First-principles data

bare Mo(110), ordered monolayer of the carboxylic acid C11H5F17O2 (R-COOH → RCOO* + ½ H2, R = 1H,1H,2H,2H-perfluorodecyl)
functional: BEEF-vdW on rev-vdW-DF2 geometries
remark: not checked against measurements; a small difference, which magnifies errors; at one density or more, a carboxylate has bent over, and binds through its carbon too
energy change per molecule added on taking the packing density from 2.38 to 2.86 per nm² (negative if energy is released): -2.0 eV
energy change per molecule added on taking the packing density from 2.86 to 3.58 per nm² (negative if energy is released): -2.9 eV